Simulation summary

We ran r2SCAN meta-GGA on P migration along the Σ5 (310)[001] symmetric tilt grain boundary in fcc Cu (remark: this method missed its lab check) and found that its activation enthalpy of diffusion in the [001] direction, including any defect formation enthalpy is 0.63 eV. We ran r2SCAN+rVV10 on one Mg atom on free-standing graphene with a Stone-Wales defect (remark: this method missed its lab check) and found that its binding energy at the global-minimum site with respect to the free atom, positive if bound is 0.17 eV, its ΔETS for atom permeation, referenced to the gas-phase atom is 4.74 eV, its most favourable site energy per Mg atom relative to bulk Mg is 1.64 eV, its relative energy of the pass-through transition state (zero: Mg atom in its bulk) is 6.55 eV, its energy at the most stable site relative to an adatom on the pristine sheet is -0.03 eV and its relative energy of the pass-through transition state (zero: adatom on pristine sheet) is 4.88 eV. When the gas-phase reaction HfF → Hf + F is calculated with r2SCAN-D4//PBE0-D3(BJ) (remark: not checked against measurements; spin-orbit coupling is treated only roughly; the program warned about an electronic state), the bond strength as the dissociation enthalpy at T = 298 K is 650.3 kJ mol⁻¹. When B adatom overlayer on Mo(110) (1.12 nm² cell) is calculated with optB88-vdW//rev-vdW-DF2, the integral formation energy per adsorbate at 0.9 nm⁻², BH3(g)/H2(g) references is -0.84 eV, the integral formation energy per adsorbate at 5.3 nm⁻², BH3(g)/H2(g) references is -1.29 eV, the integral formation energy per adsorbate at 10.7 nm⁻², BH3(g)/H2(g) references is -1.28 eV, the integral formation energy per adsorbate at 22.3 nm⁻², BH3(g)/H2(g) references is -1.24 eV and the integral formation energy per adsorbate at 23.2 nm⁻², BH3(g)/H2(g) references is -1.24 eV. We ran DFT (PBEsol) on the 180° domain wall on the (100) plane in tetragonal KNbO3 (at -1% biaxial strain across the polar axis) (remark: not checked against measurements; the path didn't fully converge) and found that its areal energy barrier for rigid domain-wall motion by one step is 88.2 mJ/m². We ran HSE06 on r2SCAN geometries on an In atom (bonded to 6 O; 3.60 Å from the defect) at interstitial H (charge -1; as H on metal; nearest metals Zn at 1.7 Å, In at 2.0 Å, Zn at 2.7 Å, In at 2.8 Å and In at 3.2 Å) in amorphous In-Zn oxide (In:Zn = 2:1) (remark: such values missed their lab check, which had only other elements; a learned potential made the glass; usually not the lowest form at this charge) and found that its ¹¹⁵In nuclear quadrupole coupling constant (C_Q) is -176 MHz. We ran LAK on r2SCAN geometries on an O atom (bonded to 2 In, 1 Ga and 1 Zn at 1.93 to 2.27 Å) in a-In–Ga–Zn–O with cation ratio In:Ga:Zn = 1:2:1 (defect-free, quenched sample 2) (remark: such values missed their lab check; a learned potential made the glass) and found that its ¹⁷O C_Q is -1.85 MHz. We ran HSE06 on r2SCAN geometries on an O atom (bonded to 2 In, 1 Ga and 1 Zn; 2.51 Å from the defect) at an O vacancy (charge 0; the missing O was bonded to 3 In and 1 Zn; nearest metals Zn at 1.5 Å, In at 2.0 Å, In at 2.4 Å, In at 2.7 Å and In at 3.4 Å) in a-In–Ga–Zn–O with cation ratio In:Ga:Zn = 3:1:2 (remark: such values missed their lab check; a learned potential made the glass; includes a lasting rearrangement of the glass) and found that its ¹⁷O C_Q is 3.51 MHz. We ran r2SCAN+rVV10 on the reaction Ga(CH3COO)* + CH3COOH(g) → Ga(CH3COO)2* + H* (on O) at a top Ga atom (originally bonded to 3 O) on pristine β-Ga2O3(010) (1.37 nm² cell) (remark: not checked against measurements; a state may be metastable; the surface is metastable, as it has a lower form) and found that its ligand uptake energy (negative = exothermic) is -3.19 eV. When a single Zn adatom on Si(111), with one H on each top Si atom is calculated with transition-state theory on PBEsol (remark: the same calculation in r2SCAN+rVV10 missed its lab check on barriers; the prefactor is assumed, and may be tenfold off; only a scale, as the barrier is under 3 kT), the jump rate per path along the easiest diffusion direction at 25 °C is 2.7e+12 s⁻¹, the jump rate per path along the easiest diffusion direction at 100 °C is 4e+12 s⁻¹, the jump rate per path along the easiest diffusion direction at 250 °C is 6.8e+12 s⁻¹ and the jump rate per path along the easiest diffusion direction at 400 °C is 9.8e+12 s⁻¹. We ran r2SCAN meta-GGA on RuAl in Pm-3m (in shear on (001) along [100], other stresses relaxed) (remark: past the first instability in r2SCAN) and found that its ρv² of the slowest elastic wave under 17.5% shear strain is 55.8 GPa, its ρv² of the slowest elastic wave under 21% shear strain is 39.3 GPa and its ρv² of the slowest elastic wave under 24.5% shear strain is 22.1 GPa. We ran transition-state theory on HSE06-D3(BJ)//r2SCAN+rVV10 on (cyclopentadienyl)tris(dimethylamido)hafnium adsorbed on a full inhibitor layer of acetylacetone (enol) (bound by Hacac + OH* → C5H7O2* + H2O; 3.3 per nm²), less one molecule per cell, on amorphous HfO2 with 6.7×10¹⁴ OH/cm² (1.19 nm² cell) (remark: not checked against measurements; one patch of a glass that a learned potential made; with estimated vibrations) and found that its log10 of the rate constant for non-dissociative desorption in s⁻¹ at 150 °C is 10.9 and its log10 of the rate constant for non-dissociative desorption in s⁻¹ at 250 °C is 12.5. We ran transition-state theory on HSE06-D3(BJ)//r2SCAN+rVV10 on the reaction N-H* + HfCp2Me2 → N-Hf(C5H5)Me2* + CpH (HfCp2Me2 = bis(cyclopentadienyl)dimethylhafnium) on AlN(0001) with 75% of the surface Al atoms bearing NH2 and 25% bearing NH3 (1.00 nm² cell, gas at 10 Pa) (remark: r2SCAN+rVV10 missed its lab check on sticking probabilities; crowded by its periodic images; the polar slab has an unscreened field) and found that its log10[k(250 °C)/s⁻¹] for the adsorbed precursor state reacting is -11.9. When Al2O3 in R-3c (corundum-type structure, in tension along [2-1-10], other stresses relaxed) is calculated with r2SCAN meta-GGA, the effective elastic modulus of the slowest sound wave at tensile strain ε = 10% is 55.5 GPa and the effective elastic modulus of the slowest sound wave at tensile strain ε = 12.5% is 26.4 GPa. We ran ωB97M-V//r2SCAN+rVV10 on the reaction O-H* + TiBr4 → O-TiBr3* + HBr on amorphous SiO2 with 4.1×10¹⁴ OH/cm² (1.45 nm² cell) (remark: not checked against measurements; one patch of a glass that a learned potential made; the slab has a lower form) and found that its E(adsorbed products) − E(separated reactants) is -0.40 eV, its energy of the separated products relative to the separated reactants is -0.14 eV and its desorption energy E_des of the gas-phase product is 0.26 eV. We ran r2SCAN+rVV10 on the reaction N-H* + GeH4 → N-GeH3* + H2 on amorphous Si3N4 with 4.3 NH2 and 4.3 NH per nm² (1.16 nm² cell) (remark: one patch of a glass that a learned potential made; the slab has a lower form) and found that its Bader atomic charge of the N atom taking part in the reaction, at the transition state is -1.62 e and its Bader atomic charge of the Ge atom taking part in the reaction, at the transition state is 1.52 e.